[a fit to the RPA's screening (on r2SCAN's bands)] Pb₄SCl₆ (space group Imm2): screening parameter = 1.23 Å⁻¹
[r2SCAN, of the electrons alone] Tl₂BiInS₄ (space group R3̄m): refractive index n = 3.255, birefringence = 0.167
[r2SCAN, of the electrons alone, at long wavelengths] alpha-NaSbS₂: refractive index n = 2.621, birefringence = 0.583
[HSE06] RbGaSbH (space group P3m1): V/N = 26.6 Å³ per atom
[HSE06] LuCu₄Se₂I₃ (space group P3m1): theoretical E_gap = 1.74 eV
[r2SCAN+rVV10] La7Lu (space group P-6m2): total magnetic moment per atom = 0.03 Bohr magnetons per atom
[r2SCAN+rVV10] AgTcO₄ (space group I4₁/amd): total magnetic moment per atom = 0.00 Bohr magnetons per atom
[r2SCAN] Na4Ga3Ge3O12Cl (space group P-43n): V/N = 16.5 Å³ per atom
[r2SCAN] Zr₅Rh₃ (space group P6₃/mcm): formation energy = -0.64 eV/atom
[r2SCAN+rVV10] NbPS (space group Immm): solar absorptance of a flat surface = 55 %, −ε′/ε″ (633 nm) = 0.00, reflectance at 633 nm = 42 %
[HSE06] SrZnAsH (space group P3m1): theoretical E_gap = 2.03 eV
[the Bethe-Salpeter equation (on r2SCAN's bands)] Cs₂ScInBr₆ (space group Fm3̄m): exciton singlet–triplet splitting = 110.8 meV, Bethe-Salpeter binding energy Eb of the first singlet exciton = 0.475 eV
[r2SCAN+rVV10] ZnSb₂O₄ (space group P4₂/mbc): calculated density = 5.82 g/cm3, E_hull (compound itself excluded from the hull) = -10 meV atom⁻¹, cohesive energy = 4.19 eV/atom
[vdW-DF3-opt2] IrO₃ (space group Cmcm): calculated density = 8.30 g/cm3, E_hull (compound itself excluded from the hull) = 170 meV atom⁻¹, D(EF) = 0.88 per eV per atom
[r2SCAN+rVV10] ZrO(C₄O₄) (space group P1): formation energy = -1.40 eV/atom
[r2SCAN] SrLaAlO₄ (space group I4mm): energy release (−ΔE) for reaction with water ice = 0.71 eV per molecule